Calculated properties

At the GW (G0W0@LDA) level, AlTaO4 (aluminum tantalate) (Cmmm) shows a calculated direct band gap of 3.680 eV.